{"formula": "BaCaV2O6", "sg": "Cmcm", "xc": "r2SCAN", "largest spin moment on one atom [μB]": 0.910}
{"formula": "Sr4MgV3O12", "sg": "P1", "xc": "PBE+U", "largest spin moment on one atom [μB]": 0.970}
{"formula": "Li₃Co₄SbO₈", "sg": "C2/m, No. 12", "xc": "PBE+U", "largest spin moment on one atom [μB]": 2.690}
{"formula": "LiNbO3-type nickel titanate", "xc": "mBJ", "largest spin moment on one atom [μB]": 1.756, "expt.": "NiTiO3 (R-3): ordered moment 2.3 μB (for Ni, neutron diffraction)"}